DFT results

Task: estimate the optB88-vdW result for a neutral Pt vacancy defect (Vac_Pt) (site 3 of 4) in ordered PtS0.5Se1.25Te0.25 in #156 (36-atom cell, chemical potentials of the pure elements) (remark: doubtful: it includes the strain energy of another functional's geometry).
Answer: defect formation enthalpy ΔHf 2.77 eV

Task: estimate the DFT (PBEsol) result for a neutral Ba vacancy defect (Vac_Ba) in Ca3Ba3As2P4 in #189 (36-atom cell, chemical potentials of the pure elements).
Answer: defect formation enthalpy ΔHf 4.05 eV

Q: What does hybrid DFT (HSE06) give for neutral antisite As on the S sublattice (As_S) in La8AsTe4S3 in #166 (32-atom cell, chemical potentials of the pure elements) (remark: doubtful: it includes the strain energy of another functional's geometry)?
A: The defect formation enthalpy ΔHf is 0.79 eV.

Q: What does hybrid DFT (HSE06) give for a neutral O vacancy defect (Vac_O) (3-fold site) in MnBi2ZnO6 in #146 (30-atom cell, chemical potentials of the pure elements)?
A: The defect formation enthalpy ΔHf is 2.92 eV.